Computed values

gas-phase reaction BiH2(CF3) → BiH + CHF3; ωB97M(2)//PBE0-D3(BJ) (remark: not checked against measurements; spin-orbit coupling is treated only roughly); ΔH(298 K) of reaction -35.3 kJ/mol
gas-phase reaction Ru(tmm)(CO)2 + Si(OOH)(OSiH3)3 → RuH(OOSi(OSiH3)3)(tmm)(CO)2, second reactant: a molecular model of a hydroperoxide; surface modeled: silica; tmm: trimethylenemethane; r²SCAN-D4//ωB97X-D3(BJ) (remark: not checked against measurements; the pair has a much lower bound form, so the molecule may stay on the site instead; a species has a lower, rearranged form); molar reaction enthalpy Δ_rH at T = 298 K -9.8 kJ/mol
gas-phase reaction cyclo[CH(CH(CH3)2)CH2CH2CH(CH3)CH2CH2] → cyclo[CH(CH3)CH2CH2CHCH2CH2] + CH3CHCH3; PBE0-D3(BJ) (remark: not checked against measurements); enthalpy change for the reaction at 298 K 324.9 kJ/mol; ΔrS at 298 K, 1 bar 220 J/(mol K)
the gas-phase reaction AlH2(Me-amd) → AlH2(CH3) + CH3NCNCH3, Me-amd: N,N'-dimethylacetamidinate; r²SCAN-D4//PBE0-D3(BJ) (remark: not checked against measurements); enthalpy change for the reaction at 298 K 268.0 kJ/mol
gas-phase reaction IrF4 → IrF3 + F; r²SCAN-D4//PBE0-D3(BJ) (remark: not checked against measurements); enthalpy change for the reaction at 298 K 422.4 kJ/mol
gas-phase reaction Mo(N(CH3)2)4 → Mo(N(CH3)2)3(CH3N) + CH3; optB88-vdW//PBE0-D3(BJ) (remark: not checked against measurements); enthalpy change for the reaction at 298 K 157.7 kJ/mol
gas-phase reaction Mo(PhMe)2 → Mo(cyclo[C(CH2)CHCHCHCHCH])(PhMe) + H; optB88-vdW//PBE0-D3(BJ) (remark: not checked against measurements); enthalpy change for the reaction at 298 K 352.0 kJ/mol
gas-phase reaction Al(N(CH3)2)2Cp → Al(CH3NCH2)Cp + HN(CH3)2; r²SCAN+rVV10//PBE0-D3(BJ) (remark: not checked against measurements); enthalpy change for the reaction at 298 K 243.5 kJ/mol
vapor-phase ligand metathesis of MoOCl4 with SiH(CH3)3 giving MoH(O)Cl3 and SiCl(CH3)3; PW6B95-D3(BJ)//ωB97X-D3(BJ) (remark: not checked against measurements); molar reaction enthalpy Δ_rH at T = 298 K -58.1 kJ/mol
the gas-phase reaction CH2C(OH)CHCO → CH2CCCO + H2O; r²SCAN-D4//PBE0-D3(BJ) (remark: not checked against measurements); enthalpy change for the reaction at 298 K 124.6 kJ/mol
gas-phase reaction Al(CH3)I2 → AlI + CH3I; ωB97M(2)//PBE0-D3(BJ) (remark: not checked against measurements); enthalpy change for the reaction at 298 K 254.9 kJ/mol
vapor-phase ligand metathesis of WF6 with SiH2Cl2 giving WHF5 and SiHCl2F; ωB97M-V//ωB97X-D3(BJ) (remark: not checked against measurements); molar reaction enthalpy Δ_rH at T = 298 K 24.6 kJ/mol; ΔG_r at 1 bar and 100 °C 9.5 kJ/mol; ΔG_r at 1 bar and 200 °C 5.9 kJ/mol; ΔG_r at 1 bar and 300 °C 2.4 kJ/mol; ΔG_r at 1 bar and 400 °C -1.1 kJ/mol